## amorphous Ga-Zn oxide (Ga:Zn = 5:1), O atom (bonded to 3 Ga at 1.86 to 1.90 Å), defect-free, quenched sample 5
HSE06 on r2SCAN geometries results
remark: such values missed their lab check; a learned potential made the glass
NQCC C_Q for ¹⁷O: 6.38 MHz

## β-Si3N4(0001) with 6.0 NH2 and 6.0 NH per nm², band of the symmetric Si-N stretch of N bonded to Hf and two Si (one mode per cell) at the reacting site after the step N-HfCl(NH2)2* + NH3 → N-Hf(NH2)3* + HCl (earlier: HfCl4 binds at N-H and loses Cl as HCl, then NH3 replaces the grafted group's Cl with NH2, releasing HCl (twice)), 1.5 nm² cell
r2SCAN+rVV10 results
remark: such values missed their lab check in r2SCAN+rVV10; the product may have lower forms; less sure, as it couples to atoms that were held
ν̃_harm: 828 cm^-1

## Ni₃Si (Pm3̄m, no. 221), Li_Ni defect
r2SCAN results
Bader charge on Li: 0.82 e
Li site moment, m(Li): 0 μ_B
trace of the relaxation volume tensor: 0.3 Å³
shortest lithium-nickel distance: 2.42 Å
shortest lithium-silicon distance: 2.51 Å

## Al₃Os₂ (I4/mmm, no. 139), isolated 0.67 nm thick (101) slab, atomic layers: 11, termination: Al on both faces, as-cut spacing to next Al layer: 0.59 Å, temperature: 300 K, transport direction: [11̄1̄]
r2SCAN results
remark: not checked against measurements
ballistic-limit G/W: 3.58 G₀/nm
ballistic conductance normalised to cross-sectional area: 0.415 ×10¹⁵ S/m²
ballistic G/A as a fraction of the bulk value: 1.38
σ/σ_bulk in the constant relaxation time approximation with τ = τ_bulk: 1.30

## α-cristobalite SiO2(101) with 4.9 single silanols per nm², Cl atom (in C2H5Cl3W; bonded to W; accepting an H bond from O; one of 3 alike) of the adsorbed product of the step O-WCl4* + BEt3 → O-WEtCl3* + BEt2Cl (earlier: WCl5 binds at O-H and loses Cl as HCl), coverage 0.61 per nm²
HSE06 ΔSCF on r2SCAN+rVV10 geometries results
remark: its lab check passed, but had no case like this; the product may have lower forms
BE(Cl 2p3/2) relative to E_vac of the surface prior to adsorption (single-line experimental calibration): 204.82 eV

## VSi2 (P6222), interstitial O, another low site, O next to 2 Si and 1 V, 1.39 Å from the nearest ideal Si site
RPBE on rescaled r2SCAN geometries results
remark: not checked against measurements
relative energy E_rel with respect to the site most favoured by r2SCAN (O with 2 Si and 2 V neighbours, no zero-point correction): 0.12 eV

## zinc-blende GaAs, Ga_As-Ga_As associate, charge -1, spin 1/2, about C1 symmetry, nucleus: As with 4 Ga at 2.45 to 2.49 Å, 4.14 Å from the atom with the most spin
HSE06 results
remark: sensitive to the k-mesh; the isotropic part lacks core polarization; in a test radical the isotropic part was over 25% off the all-electron value
⁷⁵As hyperfine principal component A1 (ordered by increasing magnitude): 13.9 MHz
⁷⁵As principal hyperfine coupling constant of intermediate magnitude: 15.0 MHz
⁷⁵As principal hyperfine coupling constant of largest magnitude: 64.3 MHz

## amorphous Ga-Zn oxide (Ga:Zn = 2:1), O atom (neighbours Ga at 1.84 Å (which has 4 O), Ga at 1.95 Å (3 O), Zn at 2.03 Å (4 O), Zn at 2.38 Å (5 O); 3.26 Å from the defect) at an O vacancy (charge 0; the missing O was bonded to 2 Ga and 1 Zn; nearest metals Ga at 1.5 Å, Ga at 1.5 Å, Zn at 2.3 Å, Ga at 2.9 Å and Ga at 3.3 Å), 1 eV broadening, energy scale calibrated to ZnO's measured peak
LAK with a full core hole on r2SCAN geometries results
remark: not checked against measurements; a learned potential made the glass
O K-edge absorption intensity at the top of peak 1 of 2 (as a cross section): 1.03 Mb
peak absorption cross section at the oxygen K edge (2nd peak out of 2): 0.82 Mb

## reaction SiH3N(CH3)2* → N(CH3)2* + SiH3* on Si-terminated PtSi(011) (axes b < a < c) precovered with 6.3 Cl per nm², slab cell with a surface area of 1.58 nm²
rev-vdW-DF2 results
remark: this method missed its lab check on clean surfaces' barriers; the surface itself rearranges; it binds differently on the clean surface
change in apparent activation energy relative to the clean surface, both measured from the gas phase: 1.74 eV

## rutile (TiO₂), Rh_Ti defect, charge 0, spin 1/2, about C2h symmetry, nucleus: O with 2 Ti at 1.93 to 1.98 Å and 1 Rh at 1.98 Å, 1.98 Å from the atom with the most spin, mean of 2 alike
HSE06 results
p-orbital spin population in the atom's PAW sphere: 0.034 electrons

## pristine (1̄11) facet of m-HfO₂, Co atom (in C12H10Co2O6; bonded to 6 C and Co) of reacted dicobalt hexacarbonyl tert-butylacetylene (rearranged), adsorption density 0.76 nm⁻²
HSE06 ΔSCF on r2SCAN+rVV10 geometries results
remark: not checked against measurements; other products may be lower; less sure, as electrons probably drifted into a level that the hole pulls down; less sure for a transition metal in a compound
core-level Co 2p3/2 binding-energy shift (relative to Co bonded to 5 C and Co in gaseous CCTBA): -0.13 eV

## reaction Al(N(CH3)2)(EtCp)* → Al(N(CH3)2)* + (EtCp)* on Al-terminated NiAl(100)
r2SCAN+rVV10//rev-vdW-DF2 results
remark: the same calculation in rev-vdW-DF2 missed its lab check; an adsorbate's ring lies on the surface, and has nearly left its metal; the barrier may be far too high, as the top wasn't joined to the reactant; no saddle, as the path falls straight to the products
forward barrier on the proposed reaction coordinate, measured from the adsorbed reactant: 0.80 eV

## the reaction Al(N(CH3)2)3* → Al(N(CH3)2)2* + N(CH3)2* on Al-terminated RuAl(100) precovered with 14.9 Al per nm², 1.61 nm² cell
rev-vdW-DF2 results
remark: this method missed its lab check on clean surfaces' barriers; the layer is metastable
Ea,app (from the gas-phase reactant): -1.49 eV
change in apparent activation energy relative to the clean surface, both measured from the gas phase: 0.67 eV

## tetragonal P42/nmc HfO₂ with Al and W substituting 6.25% and 3.12% of the cations, respectively, fully relaxed, single Hf₂₉Al₂WO₆₄ SQS
LDA results
remark: the same calculation in r2SCAN+rVV10 missed its lab check; the tetragonal cell is distorted, and is tetragonal only on average
εr^S (static, mean): 29.3
lowest principal static dielectric constant at constant strain: 17.6
intermediate principal low-frequency dielectric constant at constant strain, ionic plus electronic: 32.5
ε_max^S (static, largest principal value): 37.9

## beta-Ga₂O₃, Li_Ga-Fe_Ga associate, charge -2, spin 5/2, on the Ga site with 6 O at a mean 2.00 Å and the Ga site with 6 O at a mean 2.00 Å, about C1 symmetry, nucleus: Li with 6 O at 1.98 to 2.28 Å, part of the defect, 2.96 Å from the atom with the most spin
r2SCAN on HSE06 geometries results
⁷Li isotropic hyperfine coupling constant: 0.32 MHz
axial component b of the ⁷Li hyperfine tensor (A∥ = A_iso + 2b): 1.08 MHz
⁷Li quadrupole coupling constant (QCC): 0.08 MHz
N↑ − N↓ in the atom's Voronoi cell: 0.002 electrons

## cubic diamond (C), S_C-Be_C associate, charge -1, spin 1/2, about Cs symmetry, nucleus: C with 3 C at 1.51 Å and 1 Be at 1.61 Å, 2.54 Å from the atom with the most spin
r2SCAN on HSE06 geometries results
N↑ − N↓ in the atom's Voronoi cell: 0.024 electrons

## amorphous In-Ga-Zn oxide (In:Ga:Zn = 2:1:1), O atom (bonded to 3 In and 1 Zn; 2.78 Å from the defect) at an O vacancy (charge +2; the missing O was bonded to 2 In, 1 Ga and 1 Zn; nearest metals In at 2.1 Å, Ga at 2.4 Å, In at 2.7 Å, Zn at 2.7 Å and In at 3.5 Å)
r2SCAN results
remark: not checked against measurements; a learned potential made the glass; without the cell's charged background, about 0.2 eV higher per unit of positive charge; with the core hole its sign may differ
initial-state chemical shift of the O 1s binding energy from its mean in the defect-free film: 0.60 eV
initial-state ΔBE(O 1s) vs. the same atom without the defect: 0.09 eV

## adsorbed NH₂ on the Si/Ti-terminated (0001) surface of Ti₅Si₃, slab cell with a surface area of 1.44 nm²
rev-vdW-DF2 results
remark: not checked against measurements; the surface itself rearranges
ΔEf per adsorbate at 14.6 nm^-2 vs. NH₃(g) and H₂(g), mean: -0.27 eV

## AlMo₃ (Pm3̄n, no. 223), Be_Al defect
RPBE on r2SCAN geometries results
remark: not checked against measurements
solution energy of Be relative to bulk Be and bulk Al: 0.81 eV

## hydroxylated α-Al2O3(1-102), with 4.1 terminal OH and 4.1 bridging OH per nm², after replacing 8.2 OH per nm² by Cl, removal of one surface atom as AlCl3(g), 1.22 nm² slab cell
RPBE//r2SCAN+rVV10 results
remark: not checked against measurements; a rebuilt layer, which a real surface needn't reach; an upper bound; the starting surface has a lower form
lowest removal energy found among the sites, with any ligands supplied by the surface: 1.52 eV

## dissociation step *SiFCH₃ → *CH₃ + *SiF on the (111) facet of Pt
rev-vdW-DF2 results
C-Si bond length in the transition state (breaking bond): 2.15 Å
imaginary frequency of the transition state (magnitude, rigid slab): 156 cm^-1
net Bader charge of the adsorbate at the transition state: 1.22 e
ΔE_ZPE‡ for the forward reaction: -0.02 eV

## Cl loss from SiH₃Cl* to give SiH₃* and Cl* on the Si-terminated (112) facet of tetragonal-phase MoSi₂ already carrying 5.6 I adatoms per nm², slab cell with a surface area of 1.24 nm²
harmonic transition-state theory on r2SCAN+rVV10//rev-vdW-DF2 results
remark: the same calculation in rev-vdW-DF2 missed its lab check on clean surfaces' barriers; the barrier may be too high, as the path starts above the reactants' lowest state; the surface itself rearranges; the layer rearranges into a higher form than its reference, and a lower one may exist; the search may have missed a lower arrangement of the layer
log10 γ (reaction probability per gas-phase collision with the surface, no blocking by the layer, 300 °C): -15.7

## LiF(100) surface, ligand transfer F* + PCl3 → Cl* + PFCl2, which hands Cl to a top Li atom (originally bonded to 5 F), 1.18 nm² slab cell
r2SCAN+rVV10 results
remark: this method missed its lab check on barriers; the products lie above the transition state; the saddle covers only part of the step
intrinsic barrier from the adsorbed state: 1.55 eV
relative energy of the transition state, with the separated reactants as zero: 1.11 eV

## amorphous In-Ga-Zn oxide (In:Ga:Zn = 1:3:6), O atom (bonded to 4 Zn; 2.90 Å from the defect) at an O vacancy holding one H (charge +1; as H on metal; the missing O was bonded to 1 Ga and 2 Zn; nearest metals Zn at 1.8 Å, Ga at 1.8 Å, Ga at 2.8 Å, Zn at 2.9 Å and Zn at 3.4 Å)
HSE06 on r2SCAN geometries results
remark: such values missed their lab check; a learned potential made the glass; the sign means little, as η is near 1
NQCC C_Q for ¹⁷O: -2.85 MHz

## amorphous Ga-Zn oxide (Ga:Zn = 1:1), Ga atom (bonded to 4 O at 1.81 to 1.90 Å), defect-free, quenched sample 6
r2SCAN results
remark: such values missed their lab check; a learned potential made the glass
quadrupole interaction constant C_Q of the ⁷¹Ga nucleus: -14.8 MHz
asymmetry parameter η of the electric field gradient tensor: 0.57

## hydroxylated monoclinic ZrO2(-111), with 4.5 bridging OH per nm², C atom (in C4H13HfN2O; bonded to 3 H and N; one of 4 alike) of the adsorbed product of the step O-Hf(NMe2)3* + H2O → O-Hf(NMe2)2(OH)* + HNMe2 (earlier: Hf(NMe2)4 binds at O-H and loses NMe2 as HNMe2), coverage 0.75 per nm²
r2SCAN+rVV10 results
remark: the product may have lower forms
smallest bond length d(C–H): 1.09 Å
max. C-H bond distance: 1.10 Å
length of the C–N bond: 1.46 Å
vertical position with respect to the top non-H surface atom prior to adsorption: 1.7 Å

## MgZnO2 (Pmc21) with Al on 6.25% of the Zn sites (1.3×10²¹ cm⁻³), ordered alloy, periodic array of neutral dopants, at the undoped r2SCAN lattice, no spin-orbit coupling
r2SCAN results
remark: not checked against measurements
EF relative to the CB edge: 1.091 eV

## aqueous Si-O scission with F⁻ as the etching species (Si(OSiH₃)F₂-OSiH₃ cluster for SiO₂), +1 explicit H2O, [etchant] = 1 M, associative route
DLPNO-CCSD(T)/CBS//B3LYP-D4 plus ωB97M-V/SMD solvation results
remark: this method missed its lab check; with so few waters the barrier may be far off
largest free energy barrier at 25 °C measured from the reactants or any preceding minimum: 95.0 kJ/mol
log10 of the Eyring rate constant per bond (s⁻¹) at 25 °C and 1 M etchant: -3.8

## hydroxylated wurtzite ZnO(0001) with a bridging OH density of 5.6 × 10¹⁴ cm⁻², surface Zn atom (bonded to 3 O, and to O of the adsorbate; 1.4 Å below the adsorbate-free surface's top heavy atom) beside the adsorbed product of the step O-SnMe(NMe2)2* + H2O → O-SnMe(NMe2)(OH)* + HNMe2 (earlier: SnMe(NMe2)3 binds at O-H and loses NMe2 as HNMe2), adsorption density 0.92 nm⁻²
r2SCAN ΔSCF on r2SCAN+rVV10 geometries results
remark: its lab check passed, but had no case like this; the slab has an unscreened polarization field; the slab's own field lowers the top's lines by roughly 0.2 eV against the substrate's; the product may have lower forms
Zn 2p3/2 binding energy shift relative to the substrate peak: 0.10 eV
initial-state term of ΔEB(Zn 2p3/2) relative to the substrate line: 0.00 eV

## hexagonal BN, V_N-Si_B associate, at the measured lattice, charge +1, spin 1/2, about C2 symmetry, nucleus: B with 2 N at 1.41 to 1.42 Å, with the most spin, mean of 2 alike
DD-PBE0 on HSE06 geometries results
isotropic component of the boron-11 hyperfine interaction: 183 MHz
b(¹¹B) (A∥ = a + 2b): 18.9 MHz
N↑ − N↓ in the atom's Voronoi cell: 0.303 electrons

## amorphous indium gallium oxide with an atomic In:Ga ratio of 2:1, O atom (neighbours In at 2.02 Å (which has 4 O), In at 2.09 Å (5 O), In at 2.12 Å (4 O); 3.28 Å from the defect) at interstitial H (charge -1; as H on metal; nearest metals In at 1.8 Å, In at 2.0 Å, Ga at 2.7 Å, In at 3.5 Å and In at 3.6 Å)
HSE06 ΔSCF on r2SCAN geometries results
remark: not checked against measurements; a learned potential made the glass; usually not the lowest form at this charge; includes a lasting rearrangement of the glass; without the cell's charged background, about 0.2 eV higher per unit of positive charge
O 1s core-level binding energy shift relative to the O average in the defect-free film: 0.58 eV

## excess Zr atom in non-crystalline HfO₂, averaged over the lowest-energy site in each cell
PBEsol on r2SCAN geometries results
remark: not checked against measurements; a learned potential made the glass; charge or spin leaves the guest in some cells; this method may prefer other sites
(4+/3+) charge transition level above the VBM: 2.92 eV
(+/0) charge transition level above the VBM: 3.41 eV